DFT results

a-InGaZnO4 model prepared by cooling at 270 K/ps, H on metal at an O vacancy holding one H (charge -1; with two electrons trapped on metals)
functional: DFT (r2SCAN)
remark: such values missed their lab check, which had only other elements; a learned potential made the glass; most sites may ionize in a larger cell; some sites aren't minima in HSE06; most sites include a lasting rearrangement of the glass; most sites are probably less stable than at charge +1
size of the quadrupole coupling C_Q of ²H (mean over 22 sites): 0.066 MHz
size of the quadrupole coupling C_Q of ²H (lowest of 22 sites): 0.038 MHz
size of the quadrupole coupling C_Q of ²H (highest of 22 sites): 0.100 MHz
scatter (1σ) of the size of the quadrupole coupling C_Q of ²H (over 22 sites): 0.019 MHz
size of the quadrupole coupling C_Q of ²H (mean over the 6 sites where it's bonded to 1 Ga): 0.076 MHz
size of the quadrupole coupling C_Q of ²H (mean over the 3 sites where it's bonded to 1 Ga and 1 Zn): 0.067 MHz